Q: What does PET-OMat-S (machine-learned potential) give for a S-for-Te substitution (S_Te) in V2Te [#129] (site fraction 1/8) (remark: doubtful: it includes the strain energy of another functional's geometry)?
A: The energy of substitution is -1.5 eV.

Q: What does PBEsol give for a neutral interstitial O atom (O_i) in potassium chromium disulfide [#160] (28 atoms/cell)?
A: The cell spin magnetic moment is 21 Bohr magnetons and the largest atomic spin magnetic moment is 2.831 Bohr magnetons.

Q: What does r²SCAN give for a Sb-for-Se substitution (Sb_Se) in ordered AgIn0.5Ga0.5SeTe [#5] (site fraction 1/8)?
A: The energy of substitution is 1.5 eV.

Q: What does MACE-MPA-0+D3(BJ) (machine-learned potential) give for GaBN2 [#115]?
A: The V/N is 8 Å^3/atom.

Task: estimate the SG4 result for Hf3Zr2C5 [I4/mmm].
Answer: mean density of states in a window of roughly ±0.4 eV centred on EF 0.154 states/eV per atom

Q: What does LDA give for neutral interstitial As (As_i) in ordered InP0.25As0.5Sb0.25 [#82] (32 atoms/cell)?
A: The theoretical ε(lowest unoccupied) − ε(highest occupied) is 0.000 eV.

Q: What does r²SCAN give for a Mn-for-Mg substitution (Mn_Mg) in Zn8LaMg4 [#12] (site fraction 1/8)?
A: The mean density of states in a window of roughly ±0.4 eV centred on EF is 0.306 states/eV per atom, the spin polarization P close to the Fermi level is -9.91 %, the cell spin magnetic moment is 4.087 Bohr magnetons and the largest atomic spin magnetic moment is 4.181 Bohr magnetons.

Q: What does r²SCAN give for the (10-10) face of Sn3PtIr2La3 [#189] (film thickness 19.4 Å)?
A: The mean nearest-neighbour (NN) spacing is 2.878 Å, the slab thickness between the outermost nuclei is 18.26 Å and the shortest interatomic distance is 2.679 Å.

Task: estimate the mBJ result for As substituting for Se (site 1 of 2) in FrCrSe2 [R3m] (1 in 14).
Answer: cell spin magnetic moment 20 Bohr magnetons and largest atomic spin magnetic moment 2.902 Bohr magnetons

Task: estimate the r²SCAN result for the (110) face of SnPd5 [#67] (film thickness 9.1 Å).
Answer: mean density of states in a window of roughly ±0.2 eV centred on EF 0.705 states/eV per atom

Q: What does MACE-MPA-0 (machine-learned potential) give for W4PtCuAl10 [I4/mmm]?
A: The ΔHf is -0.1 eV/atom.

Task: estimate the GAM result for NiPtCoFe3 [#38].
Answer: mean density of states in a window of roughly ±0.4 eV centred on EF 0.883 states/eV per atom, spin polarization P close to the Fermi level -69.30 % and largest atomic spin magnetic moment 2.938 Bohr magnetons

Task: estimate the HSE06 result for a H-for-O substitution (H_O) in Ca2SrTeO6 [#148] (site fraction 1/18).
Answer: theoretical largest spacing between adjacent energy levels near the Fermi level 2.457 eV, theoretical ε(lowest unoccupied) − ε(highest occupied) 1.476 eV, cell spin magnetic moment 1 Bohr magnetons and largest atomic spin magnetic moment 0.139 Bohr magnetons

Task: estimate the PBEsol result for the (11-20) face of AlNbZrC [#187] (film thickness 7.9 Å).
Answer: γ_surf 2.5 J/m²

Task: estimate the B1WC result for a neutral Sb vacancy in Rb4Au2SbBi [Amm2] (32-atom cell) (remark: doubtful).
Answer: theoretical largest spacing between adjacent energy levels near the Fermi level 0.409 eV, theoretical ε(lowest unoccupied) − ε(highest occupied) 0.409 eV and cell spin magnetic moment 1 Bohr magnetons

Q: What does HSE06 give for the (100) surface of LaZnRhGe2 [I-4m2] (8.3 Å film)?
A: The theoretical bandgap is 0.0 eV.

Task: estimate the LDA result for the (100) face of Al2BaGe2 [#139] (film thickness 6.4 Å) (remark: doubtful).
Answer: mean density of states in a window of roughly ±0.2 eV centred on EF 0.411 states/eV per atom

Task: estimate the r²SCAN result for Ti4C2SbP [#187].
Answer: unit-cell parameter a 3.208 Å, unit-cell edge length c 12.33 Å, ρ 5.566 g/cm³, mean nearest-neighbour (NN) spacing 2.296 Å and shortest interatomic distance 2.147 Å

Q: What does HSEsol give for the (10-11) face of AlB2-type magnesium diboride [#191] (film thickness 6.3 Å)?
A: The work function Φ is 3.7 eV.

Q: What does r²SCAN give for the (100) face of Sr2OPo [#129] (film thickness 9.6 Å)?
A: The theoretical smallest direct gap is 1.721 eV.

Task: estimate the LDA result for an isolated sheet of Bi5SbSe3Te6 [#8] (2-layer stack) (remark: doubtful).
Answer: electron affinity (EA) 4.9 eV

Task: estimate the HSE06 result for a neutral interstitial Li atom (Li_i) in Ge2Si [#164] (supercell size: 24 atoms, chemical potential limit: Ge-rich) (remark: doubtful: it includes the strain energy of another functional's geometry).
Answer: defect formation energy 0.6 eV

Task: estimate the r²SCAN result for the (11-20) face of Ga3Co4Mg [#166] (film thickness 4.0 Å) (remark: doubtful).
Answer: γ_surf 1.4 J/m²

Q: What does r²SCAN give for the (110) face of Au5Y4La [#123] (film thickness 10.0 Å)?
A: The mean nearest-neighbour (NN) spacing is 2.970 Å, the slab thickness between the outermost nuclei is 7.960 Å and the shortest interatomic distance is 2.910 Å.

Task: estimate the r²SCAN result for a (11-20)-cut slab of VCrRbCl6 (thickness ≈ 9 Å, I substituted for the outermost Cl).
Answer: largest atomic spin magnetic moment 3.561 Bohr magnetons

Task: estimate the r²SCAN+SOC result for the (10-10) face of Al5Ag [#164] (film thickness 9.9 Å).
Answer: mean density of states in a window of roughly ±0.2 eV centred on EF 0.354 states/eV per atom

Task: estimate the PET-OMAD-S (machine-learned potential) result for Ir2BaBAs [#107].
Answer: V/N 19 Å^3/atom

Task: estimate the r²SCAN result for a Cl-for-Se substitution (Cl_Se) (site 1 of 3) in La8Ge3Se5 [#166] (site fraction 1/10).
Answer: unit-cell parameter a 8.753 Å, unit-cell edge length c 21.38 Å, average distance from the dopant site to its 6 nearest neighbors 3.123 Å and volume change per atom -0.542 %

Task: estimate the r²SCAN result for Ag2SbF8 [#12].
Answer: shortest interatomic distance 1.896 Å

Task: estimate the LDA result for the (100) surface of SrLa2Sn2 [P4/mbm] (13.5 Å film).
Answer: work function Φ 3.8 eV

Task: estimate the MN12-SX result for ordered Zn0.2Cd0.8Se0.4S0.6 [#5].
Answer: median of the optical transition energies 6.343 eV

Q: What does HSE06 give for a neutral vacancy on the Sb sublattice (V_Sb) in ordered Ga0.4Al0.6P0.6Sb0.4 [#44] (30 atoms per supercell, pure elements as reference) (remark: doubtful: it includes the strain energy of another functional's geometry)?
A: The defect formation energy is 3.4 eV.